First-principles data

r2SCAN predicts that KAg₂ (#194) has a shear modulus of elasticity of 17 GPa and a Young's modulus E of 45 GPa.
r2SCAN+rVV10 gives In₄AsSe₃ (#139) an enthalpy of formation of -0.5 eV atom⁻¹.
r2SCAN predicts that MnSn₄Se₅ (#79) has a maximum local moment m_max of 4.39 μ_B, a saturation magnetic polarisation Js of 0.00 T and a min(E_non-FM) − EFM of -13 meV per magnetic atom.
r2SCAN+rVV10 predicts that a CdAl₄P₄Se(112̄0) slab (#160) has an ionization potential (IP) of 5.8 eV.
RPBE gives the (112) surface of Mn3Co4Ge (I4/mmm) a vacuum work function of 4.0 eV.
r2SCAN gives RbErTe₄ (#125) a shear modulus of elasticity of 18 GPa and a Young's modulus E of 44 GPa.
r2SCAN gives L12 NiPt3 (Pm-3m) a crystal density of 18.70 g/cc, an energy relative to competing phases of 15 meV/atom, a cohesive energy per atom of 5.49 eV atom⁻¹ and a total DOS at the Fermi energy of 1.30 per eV per atom.
HSE06 predicts that Mg₅Te₄Se (#156) has a calculated direct band gap of 2.71 eV.